HSE06 run on Ge3MoNb4 [#140], (101) slab, d_slab = 9.0 Å finished: work function = 4.1 eV
HSE06 run on MoCo3Si5 [I-4m2], neutral Mo-on-Si antisite (site 3 of 3), 36-atom cell, from the pure elements (remark: doubtful: it includes the strain energy of another functional's geometry) finished: formation energy = 1.3 eV
PBEsol run on Cu7Rh3 [#12], (110) slab, d_slab = 3.5 Å finished: work function = 4.9 eV
r2SCAN run on AuNi2Sc [#123], neutral antisite Sc on the Ni sublattice, simulation box of 32 atoms finished: mean outward shift of the defect site's first shell of neighbours = 0.070 Å, largest shift of a host atom = 0.166 Å
r2SCAN run on Mo3RuN4 [P-6m2], Nb substituting for Mo (site 1 of 4), 5.56% Nb finished: lattice constant a = 2.864 Å, lattice constant c = 22.55 Å, mean distance from the doped site to its 6 nearest neighbours = 2.155 Å, change in volume per atom = 0.583 %
MACE-MPA-0 (machine-learned potential) run on Fe2Si2Zr [#139] finished: volume = 14 Å³/atom
r2SCAN run on CuGaHg2S2Te2 [#5] finished: formation energy = -0.3 eV/atom
PET-OMat-S (machine-learned potential) run on Al2Ca3Ge4 [#12] finished: formation energy = -0.5 eV/atom